NbSe2IBr (P-1) by r2SCAN+rVV10 → mean atomic volume 28.0 Å3/atom
Ag2CrBr6 (P-1) by r2SCAN+U+rVV10 → ⟨V_Bader⟩(Ag) 18.8 Å^3, ⟨V_Bader⟩(Cr) 10.1 Å^3, ⟨V_Bader⟩(Br) 31.9 Å^3